DFT results

Calculations on Co1 O3 Rb2 in Cmce with r2SCAN+U yield a 1D u_rms(Rb) at 298 K of 0.131 Å, a 1D u_rms(Co) at 298 K of 0.095 Å and a 1D u_rms(O) at 298 K of 0.126 Å.